Simulation summary

amorphous Ta2O5, Nb on Ta's site by HSE06 hybrid DFT (remark: this method failed its lab check; a learned potential made the glass) => standard deviation over sites of the +1/0 transition level above the valence band edge 0.16 eV, standard deviation over sites of the 0/-1 transition level above the valence band edge 0.15 eV